Simulation summary

At the PBE0-D3(BJ)/SMD//B3LYP-D4 with no outer waters level, the aqueous conversion of [Sc(C6H4O2)(OH)(H2O)3] (distorted octahedral, singlet, ligand bound by 2 phenolic O) to [Sc(C6H4O2)(OH)(H2O)4] (pentagonal bipyramidal, singlet, ligand bound by 2 phenolic O) (balanced by liquid water; ligand, in any protonation state: catecholate) (remark: not checked against measurements) shows a standard free energy change ΔG° at 25 °C of 18.3 kJ mol⁻¹. According to PBEsol ΔSCF on r2SCAN+rVV10 geometries, a surface O atom (bonded to 3 Ti, and to Al of the adsorbate; level with the adsorbate-free surface's top heavy atom; one of 2 alike) beside the adsorbed product of the step O-H* + AlMe3 → O-AlMe2* + CH4 on O-terminated TiN(111) (1 ML of O on the sites of the next N layer, with H on one third of the O atoms) (coverage 1.08 per nm²) (remark: its lab check passed, but had no case like this; an idealized termination; the product may have lower forms) has an O 1s core-level binding energy relative to E_F (calibrated against one experimental peak) of 530.93 eV. At the PBEsol on r2SCAN geometries level, vacancy-mediated Ni diffusion in RuSi (ruthenium silicide) (Pm-3m, No. 221) (on Si's site, paired with a vacancy of Si) (remark: not checked against measurements; may not be converged with the cell's size) shows an E_b(solute–vacancy), with E_b > 0 for attraction of -0.15 eV. At the r2SCAN+rVV10 level, a Si dangling bond (backed by two Si and one O) near the interface of HfO2 on Si(001) (0.4 Å into the Si from interface 1, the upper (001) face of Si against HfO2, total charge 0, reaction: Si• + HCl → Si-Cl + H) (remark: one path at one site in one model; not checked against measurements) shows a reaction energy from isolated reactants to isolated products of 0.38 eV. According to r2SCAN molecular dynamics, the recoil ejection of HfCl from the surface of hydroxylated m-HfO2(-111) (terminal OH: 2.3 nm⁻², bridging OH: 2.3 nm⁻²) plus 0.8 nm⁻² HCl (kick along the outward normal to the group HfCl as a whole, which has 6 Hf-O bonds to the surface and whose Hf lies 2.41 Å below the highest atom, 1.31 nm² cell at 0 K, one trajectory after a recoil of 14.87 eV, the departing fragment being the kicked atoms with any ligands that hung on them, less any that have broken away) (remark: may be off, as the trajectory didn't conserve energy well) has a magnetization inside the outgoing fragment's atomic spheres at 14.8 fs of 0.00 μ_B, a magnetization inside the outgoing fragment's atomic spheres at 29.8 fs of 0.00 μ_B, a magnetization inside the outgoing fragment's atomic spheres at 47.8 fs of 0.00 μ_B, a magnetization inside the outgoing fragment's atomic spheres at 68.8 fs of 0.00 μ_B, a magnetization inside the outgoing fragment's atomic spheres at 94.3 fs of 0.00 μ_B and a magnetization inside the outgoing fragment's atomic spheres at 130.3 fs of 0.00 μ_B. At the r2SCAN on r2SCAN+rVV10 geometries level, a surface O atom (bonded to H and Si, and to Ga of the adsorbate; donating an H bond to O; 0.1 Å below the adsorbate-free surface's top heavy atom) beside the adsorbed product of the step O-GaMe2* + NH3 → O-GaMe(NH2)* + CH4 (earlier: GaMe3 binds at O-H and loses Me as CH4) on α-cristobalite SiO2(101) with 4.9 single silanols per nm² (coverage 0.61 per nm²) (remark: the product may have lower forms) shows an initial-state Bader charge of O (no core hole) of -1.47 e and a net Bader charge of the core-ionized oxygen atom, core-hole charge included of -0.90 e. According to HSE06 ΔSCF on r2SCAN+rVV10 geometries, a surface Al atom (bonded to 3 N and F; 1.8 Å below the adsorbate-free surface's top heavy atom) beside intact adsorbed BCl3 on AlN(0001) slab with three F adatoms per four first-layer Al atoms (coverage 1.00 per nm²) (remark: its lab check passed, but had no case like this; the slab has an unscreened polarization field; the slab's own field lowers the top's lines by roughly 0.55 eV against the substrate's; a bond of the surface opens) has an Al 2p3/2 chemical shift referenced to the substrate's own Al 2p3/2 line of 0.95 eV. At the LAK on r2SCAN geometries level, an In atom (neighbours O at 2.04, 2.15, 2.17, 2.31 and 2.34 Å; nearest metal Ga at 3.39 Å; 1.57 Å from the defect) at an O vacancy (charge +2; the missing O was bonded to 2 In and 1 Ga; nearest metals In at 1.6 Å, Ga at 2.6 Å, In at 2.6 Å, Ga at 3.1 Å and Ga at 3.6 Å) in amorphous In-Ga oxide (In:Ga = 1:2) (remark: such values missed their lab check, which had only other elements; a learned potential made the glass; includes a lasting rearrangement of the glass) shows a ¹¹⁵In NQCC (C_Q) of 241 MHz and a η (EFG) of 0.11. At the rev-vdW-DF2//r2SCAN+rVV10 level, CoCp(CO)2 adsorbed on bare β-Si3N4(0001) (coverage 0.67 per nm², intact) (remark: not checked against measurements; the surface is metastable, as it has a lower form) shows an adsorption energy (negative if bound) of -5.85 eV. At the HSE06 level, a near-interface V_O–H complex for SiO2 on Si0.5Ge0.5(001) pseudomorphically strained to Si (0.3 Å into the Si0.5Ge0.5 from interface 1) (remark: one site in one model) shows a total spin moment in charge state 0 of 1 μ_B, a d(H–Si), shortest bond of the H atom, q = 0 of 1.489 Å, an intrinsic atomic orbital (IAO) partial charge of H in charge state 0 of -0.11 e and a peak single-atom spin from Hirshfeld population analysis, on Si, in the 0 charge state of 0.48 μ_B. According to B2GP-PLYP-D3(BJ)//ωB97X-D3(BJ), gas-phase e⁻ + MoCl5(C5H5N) → [MoCl4(C5H5N)]⁺ + Cl + 2 e⁻ (py: pyridine) (remark: not checked against measurements) has a thermochemical threshold at 0 K of 9.82 eV. At the r2SCAN level, grain boundary diffusion of Te along the Σ5 (310)[001] symmetric tilt grain boundary in fcc Rh (remark: this method missed its lab check; may depend on the cell's width) shows a barrier to tellurium migration by an interstitial or interstitialcy mechanism along [001] of 0.58 eV. At the rev-vdW-DF2 on r2SCAN+rVV10 geometries level, the reaction Si-O + CH3OH → Si-OCH3 + H-O of one molecule with one Si-O bond in amorphous-phase La2Si2O7 (at one 1.63 Å bond picked for a low transition state and for a low product, with the attacked Si bonded to 4 O, and the leaving O to 1 Si and 2 La at angles of 100° and 130° to the bond) (remark: barely checked against measurements; a learned potential made the glass; other bonds change too; probably about 0.2 eV too low, to judge by coupled cluster on molecules; the search is unsure in glasses with a metal; the highest of 2 saddles; includes the molecule's move from another atom, where it may react more easily) shows an E_act with respect to the molecule's most favorable state next to the bond of 0.26 eV. According to RPBE, Co (P6_3/mmc, No. 194) (in tension along [0001], other stresses relaxed) (remark: past the first instability in PBEsol) has a true axial stress σ_t under 12.5% tensile strain of 26.6 GPa, a true axial stress σ_t under 15% tensile strain of 29.0 GPa, a true axial stress σ_t under 17.5% tensile strain of 30.7 GPa, a true axial stress σ_t under 20% tensile strain of 31.6 GPa, a true axial stress σ_t under 22.5% tensile strain of 32.2 GPa and a true axial stress σ_t under 25% tensile strain of 32.4 GPa. According to r2SCAN, a Ga vacancy near the interface of HfO2 on GaAs(110) (1.1 Å into the GaAs from interface 2, the lower (110) face of GaAs against HfO2, at a site bonded to 3 As + 1 O) (remark: one site in one model; shallow levels aren't counted; includes a wider rearrangement of the stack; the defect moves or rebonds away from this site) has a stable charge state at the VBM of GaAs of -1 e and a stable charge state for the Fermi level at the GaAs conduction band minimum of -3 e. At the harmonic transition-state theory on r2SCAN+rVV10//rev-vdW-DF2 level, the surface reaction SiHCl3_ad → SiCl3_ad + H_ad on Si-terminated TaSi2(10-12) in the presence of 7.9 coadsorbed Br per nm² (1.53 nm² cell) (remark: the same calculation in rev-vdW-DF2 missed its lab check on clean surfaces' barriers; the layer has a lower arrangement that the search missed; the barrier may be too high, as the path starts above the reactants' lowest state; the surface itself rearranges; the layer rearranges into a higher form than its reference, and a lower one may exist; may include a further rebuilding of the surface; may be too fast, as any rise to the separated fragments isn't counted) shows a log10(reaction probability per collision from the gas) at 300 °C, site blocking by the layer ignored of -22.4.